{"formula": "LiPdBr6", "sg": "C2/m", "xc": "r²SCAN+rVV10", "V/N [A^3/atom]": 33}
{"formula": "KAlH2", "sg": "Cmcm", "xc": "r²SCAN", "rate of change of the band gap with pressure [meV/GPa]": -45.1, "theoretical V(dE_g/dV) [eV]": 0.85, "theoretical hydrostatic deformation potential of the lowest direct gap (dE/d ln V) [eV]": 0.85, "inverse volume compressibility [GPa]": 18.9}
{"formula": "Pd7SnBi2As2", "sg": "I4/mmm", "xc": "r²SCAN", "reflectance (λ = 450 nm) [%]": 63, "reflectance (λ = 550 nm) [%]": 69, "reflectance (λ = 633 nm) [%]": 71, "reflectance (λ = 650 nm) [%]": 70}
{"formula": "Zn2SnSiAs4", "sg": "I-4", "xc": "r²SCAN", "bulk modulus K [GPa]": 69}
{"formula": "NaSeO2Br", "sg": "P21/m", "xc": "r²SCAN", "formation energy per atom [eV/atom]": -1.1}
{"formula": "Cu3TeS", "sg": "P21/m", "xc": "r²SCAN+rVV10", "theoretical electronic band gap [eV]": 0.0}
{"formula": "RbIrTe2", "sg": "R-3m", "xc": "r²SCAN+rVV10", "average net Bader charge per Rb atom [e]": 0.74, "average net Bader charge per Ir atom [e]": -0.30, "average net Bader charge per Te atom [e]": -0.22}
{"formula": "K2CdGe2O6", "sg": "C2221", "xc": "r²SCAN", "Ge 4p PDOS per atom integrated over occupied states": 1.0, "occupied Ge 4p band centre relative to the VBM [eV]": -3.66, "O 2p PDOS per atom integrated over occupied states": 5.1, "occupied O 2p band centre relative to the VBM [eV]": -1.91}
{"formula": "Y3Au4Al4", "sg": "Immm", "xc": "r²SCAN", "CIE 1976 lightness": 74, "CIE a*": 9, "b* coordinate in CIELAB colour space": 15, "CIELAB chroma C*": 17}
{"formula": "Y5Pt2", "sg": "C2/c", "xc": "r²SCAN", "remark": "metallic, and in good metals electrons carry most of the heat", "bulk/shear modulus ratio": 3.32, "P-wave velocity VP [km s⁻¹]": 3.53, "transverse sound velocity [km s⁻¹]": 1.63, "Debye velocity [km s⁻¹]": 1.84, "TD [K]": 182, "minimal lattice thermal conductivity (k_min) [W/mK]": 0.42}
{"formula": "CaRhAl4Si2", "sg": "P4/mmm", "xc": "r²SCAN", "wavelength of the reflectance dip [nm]": 430, "R at the reflectance dip [%]": 50}
{"formula": "BaMg3Cu", "sg": "Pm-3m", "xc": "r²SCAN", "PDOS(EF) of barium 5d orbitals per eV per atom of Ba": 0.71, "PDOS(EF) of copper 3d orbitals per eV per atom of Cu": 0.039}
{"formula": "Na5SrBr7", "sg": "Cmcm", "xc": "r²SCAN+rVV10", "zz component of the Sr electric-field-gradient tensor in its principal axis system [×10²¹ V/m²]": 3.82, "ηQ(Sr)": 0.80, "magnitude of CQ(Sr) [MHz]": 28.2, "highest ν_NQR(Sr) [MHz]": 4.44}
{"formula": "WMoNi4", "sg": "Pmmm", "xc": "r²SCAN", "interband contribution to ε2 at 3 eV": 28, "interband contribution to ε2 at 5 eV": 11}
{"formula": "Na6Be2O5", "sg": "P42/mnm", "xc": "r²SCAN shifted to the HSE06 gap", "photon energy at which the direct absorption coefficient reaches 1 μm⁻¹ [eV]": 4.09, "theoretical optical absorption onset relative to Eg [eV]": 0.51, "photon energy at which the direct absorption coefficient reaches 10 μm⁻¹ [eV]": 5.14, "α at 589 nm (direct transitions only) [per μm]": 0.00, "ideal solar cell efficiency η (thickness L = 0.5 μm, direct absorption) [%]": 0.0}
{"formula": "Na5Sr3", "sg": "P4/mmm", "xc": "r²SCAN", "density of states at the Fermi level [per eV per atom]": 0.78}
{"formula": "NiNpSn2O8", "sg": "Cmmm", "xc": "HSE", "theoretical electronic band gap [eV]": 3.1}
{"formula": "FrAuPo2", "sg": "P4/mbm", "xc": "r²SCAN+rVV10 shifted to the HSE06 gap", "ordinary refractive index at 589 nm": 4.81, "refractive index nc at 589 nm": 2.33}
{"formula": "SrPdCuAl5", "sg": "Imm2", "xc": "r²SCAN", "formation energy per atom [eV/atom]": -0.5}
{"formula": "Cs3NbF8", "sg": "P63mc", "xc": "r²SCAN", "average volume of cesium atoms by Bader partitioning [Å3]": 34.9, "average volume of niobium atoms by Bader partitioning [Å3]": 8.5, "average volume of fluorine atoms by Bader partitioning [Å3]": 15.9}
{"formula": "Ca3In2P4", "sg": "Pnnm", "xc": "r²SCAN", "single-crystal elastic constant C44 [GPa]": 47.5, "single-crystal elastic constant C55 [GPa]": 42.0, "single-crystal elastic constant C66 [GPa]": 29.4}
{"formula": "MgB12C2", "sg": "Imma", "xc": "r²SCAN shifted to the HSE06 gap", "RI (long-wavelength limit)": 2.71, "electronic dielectric constant": 7.36, "optical constant n at 589 nm": 2.82, "static electronic birefringence": 0.069, "refractive-index anisotropy at 589 nm": 0.085, "Vd": 22}
{"formula": "La2AuIn3", "sg": "Pmm2", "xc": "r²SCAN", "single-crystal elastic constant C44 [GPa]": 41.3, "single-crystal elastic constant C55 [GPa]": 39.6, "single-crystal elastic constant C66 [GPa]": 40.7}
{"formula": "AgCrSnS3", "sg": "Cmcm", "xc": "r²SCAN shifted to the HSE06 gap", "theoretical optical absorption onset relative to Eg [eV]": 0.34, "photon energy at which the direct absorption coefficient reaches 10 μm⁻¹ [eV]": 1.81, "α at 589 nm (direct transitions only) [per μm]": 15, "ideal solar cell efficiency η (thickness L = 0.5 μm, direct absorption) [%]": 22.8}
{"formula": "Sr3Pb2SnSe6", "sg": "C2/m", "xc": "r²SCAN+rVV10", "minimum Sn–Se interatomic distance [angstrom]": 3.06, "minimum Pb–Se interatomic distance [angstrom]": 3.08, "minimum Sr–Se interatomic distance [angstrom]": 3.09}
{"formula": "Y2MgIrO6", "sg": "P21/c", "xc": "HSE", "largest sphere-integrated Ir moment magnitude [μ_B]": 0.51}
{"formula": "Ti5Rh4Ir", "sg": "P4/mmm", "xc": "r²SCAN", "G-modulus [GPa]": 66.8, "tensile modulus [GPa]": 181, "Poisson ratio (ν)": 0.35, "ρ_calc [g/cc]": 9.48, "inverse volume compressibility [GPa]": 203, "universal elastic anisotropy (AU)": 0.26}
{"formula": "Y2AgAl3", "sg": "Cm", "xc": "r²SCAN", "G-modulus [GPa]": 52.5, "tensile modulus [GPa]": 129, "Poisson ratio (ν)": 0.23, "ρ_calc [g/cc]": 4.75, "inverse volume compressibility [GPa]": 80.2, "universal elastic anisotropy (AU)": 0.16}
{"formula": "ZrMnNi", "sg": "Imma", "xc": "r²SCAN", "real part of the dielectric function at 633 nm": -0.02, "imaginary part of the dielectric function at 633 nm": 23}
{"formula": "Na6MgO4", "sg": "P63mc", "xc": "HSE", "theoretical electronic band gap [eV]": 3.8}
{"formula": "CeAg2Si2", "sg": "I4/mmm", "xc": "r²SCAN", "zz component of the Ag electric-field-gradient tensor in its principal axis system [×10²¹ V/m²]": -4.03, "ηQ(Ag)": 0.00, "zz component of the Si electric-field-gradient tensor in its principal axis system [×10²¹ V/m²]": 1.43, "ηQ(Si)": 0.00}
{"formula": "Ca2Zn3Ge", "sg": "Fmmm", "xc": "r²SCAN", "width of the hyperbolic region [eV]": 0.00, "interband ε2 averaged over 800–2500 nm": 34}